GGA-PBEsol predicts that orthorhombic LaPdZn in Pnma, No. 62 has an E_form of -0.67 eV atom⁻¹. r2SCAN meta-GGA gives Zn replacing Al (site 4 of 4) in trigonal WMoPtAl9 in P312, No. 149 (1 in 27) a unit-cell parameter a of 4.923 Å, a c-axis lattice parameter of 8.610 Å, an average distance from the impurity site to the 12 nearest atoms of 2.745 Å and a volumetric strain based on volume per atom of -0.105 %.